DFT results

[PW91] Ni3Fe (space group R-3m), +3% biaxial strain in the (0001) plane: calculated E_gap = 0.0 eV